Calculated properties

r2SCAN+rVV10//rev-vdW-DF2 gives the cyclo-CCH2CH2CHCHCHCH2CH adsorption structure on Ir(100) (remark: the same calculation in rev-vdW-DF2 missed its lab check) a formation energy (against CH4(g) and H2(g)) of 6.40 eV. hybrid DFT (HSE06) predicts that V_N defect in the interface region of Al2O3 on Al0.25Ga0.75N(0001) (in Al0.25Ga0.75N, 6.1 Å from interface 2 (Al0.25Ga0.75N (000-1), N face, against Al2O3), 1 Al + 3 Ga neighbours) (remark: one site in one model; this method missed its lab check) has a vertical level above valence band of Al0.25Ga0.75N (charge 0 to -1) of 4.23 eV, a relaxation energy after the vertical transition (charge 0 to -1) of 0.77 eV, a vertical level above valence band of Al0.25Ga0.75N (charge -1 to 0) of 2.63 eV, a relaxation energy after the vertical transition (charge -1 to 0) of 0.83 eV and a mass-weighted displacement ΔQ between the charge states (0/-1) of 2.8 amu^½ Å.